1. monoclinic Rb<sub>2</sub>Te<sub>5</sub> (No. 12), (001)-oriented surface, 10.2 Å slab: r2SCAN ionization potential 3.45 eV
2. LiBr, (11-20) film, about 8 Å thick, with F for the outermost Br: HSE06 ionization potential 7.11 eV
3. monoclinic SrY<sub>2</sub>F<sub>8</sub> (No. 5), (001)-oriented surface, 15.4 Å slab: TM ionization potential 7.98 eV
4. monoclinic Pb<sub>3</sub>S<sub>2</sub>Se (No. 15), (010)-oriented surface, 12.7 Å slab: GAM ionization potential 4.50 eV
5. monoclinic InRhF<sub>6</sub> (No. 12), ultrathin sheet, number of layers: 3: LDA ionization potential 7.33 eV
6. Ga3Al2N2P3 (Cm), (010) surface, 3.6 Å film: r²SCAN+D4 ionization potential 6.06 eV
7. orthorhombic Ca<sub>2</sub>CdAsSb (No. 36), (100)-oriented surface, 8.8 Å slab: TASK ionization potential 3.51 eV
8. VPO5, neutral V vacancy in a sheet, 28-atom cell: HSE06 (remark: doubtful) ionization potential 8.91 eV